{"compound": "intermetallic Nb5Pb", "space_group": "Cmmm", "system": "under +3.6% shear between [001] and [100]", "method": "r²SCAN", "calculated VBM–CBM gap [eV]": 0.00}
{"compound": "CdB2O4", "space_group": "I4/m", "system": "uniaxial strain ε = -3.6% along [001]", "method": "evGW@r2SCAN", "calculated VBM–CBM gap [eV]": 5.57}
{"compound": "C7H10NO5P", "space_group": "P-1", "method": "optB88-vdW", "calculated VBM–CBM gap [eV]": 3.52}
{"compound": "ordered Si0.75Ge0.25C", "space_group": "Cm", "system": "Cm chemical order, 42% hetero-pairs", "method": "LDA", "calculated VBM–CBM gap [eV]": 2.12}
{"compound": "Y3Ga3In2N8 (yttrium gallium indium nitride)", "space_group": "P2/m", "method": "TASK", "calculated VBM–CBM gap [eV]": 2.16}
{"compound": "AgAuCdO2 (silver gold cadmium oxide)", "space_group": "C2/c", "method": "LDA", "remark": "doubtful: the gap is so narrow that the bands may be crossed or inverted", "calculated VBM–CBM gap [eV]": 0.03}
{"compound": "intermetallic MnPtCuAl", "space_group": "F-43m", "system": "↑↑↓↓ spin order", "method": "LDA", "calculated VBM–CBM gap [eV]": 0.00}
{"compound": "SiO2", "space_group": "I41/amd", "system": "uniaxial strain ε = +0.5% along [100]", "experimental value": "unstrained SiO2 (phase not stated): band gap 9.0 eV (300 K)", "method": "DD-RSH-CAM", "calculated VBM–CBM gap [eV]": 11.81}
{"compound": "Ca4MgTe5 (calcium magnesium telluride)", "space_group": "R-3m", "system": "P = 1.5 GPa", "method": "GGA-PBEsol", "calculated VBM–CBM gap [eV]": 1.29}
{"compound": "Li2TlGaSe4 (lithium thallium gallium selenide)", "space_group": "I-42m", "method": "r²SCAN", "calculated VBM–CBM gap [eV]": 1.03}
{"compound": "NaMg2AlSeS3", "space_group": "Cm", "method": "CAM-B3LYP", "calculated VBM–CBM gap [eV]": 6.94}
{"compound": "tetragonal TiIr", "system": "uniaxial strain ε = -0.8% along [110]", "experimental value": "unstrained TiIr (phase not stated): band gap 0 eV (a metal, no gap)", "method": "LDA", "calculated VBM–CBM gap [eV]": 0.00}
{"compound": "ZnMgAsO4F", "space_group": "C2/c", "method": "r²SCAN", "calculated VBM–CBM gap [eV]": 3.53}
{"compound": "C18H12P4", "space_group": "P-1", "system": "P = 3 GPa", "method": "HSE06+D3", "calculated VBM–CBM gap [eV]": 0.73}
{"compound": "Sn2Si2SbPAs2", "space_group": "C2", "method": "HSE", "calculated VBM–CBM gap [eV]": 0.00}
{"compound": "Y2ScInN4 (yttrium scandium indium nitride)", "space_group": "C2/m", "method": "LDA", "calculated VBM–CBM gap [eV]": 0.88}
{"compound": "Na5AgAs2S8", "space_group": "Pm", "system": "uniaxial strain ε = +1.5% along [010]", "method": "M06-2X", "calculated VBM–CBM gap [eV]": 5.23}
{"compound": "TiFeSb (titanium iron antimonide)", "space_group": "P63mc", "method": "optB88-vdW", "calculated VBM–CBM gap [eV]": 0.00}
{"compound": "intermetallic Zn2GaMg", "space_group": "Pmma", "system": "uniaxial strain ε = -2% along [001]", "method": "MS-PBEl", "calculated VBM–CBM gap [eV]": 0.00}
{"compound": "In2Al3AsP4", "space_group": "R3m", "system": "+0.8% biaxial strain parallel to (0001)", "method": "HSE", "calculated VBM–CBM gap [eV]": 1.55}
{"compound": "MnCd2", "space_group": "P4/mmm", "system": "on the lattice of MnAl2", "method": "LDA", "calculated VBM–CBM gap [eV]": 0.00}
{"compound": "In5N3P2", "space_group": "R3m", "method": "HSE", "calculated VBM–CBM gap [eV]": 0.00}
{"compound": "Mg3MoN4 (magnesium molybdenum nitride)", "space_group": "Pmn21", "method": "DSH", "calculated VBM–CBM gap [eV]": 5.07}
{"compound": "CuHg2AlSe4 (copper mercury aluminum selenide)", "space_group": "Cm", "system": "uniaxial strain ε = +2% along [001]", "method": "M06-HF", "calculated VBM–CBM gap [eV]": 5.71}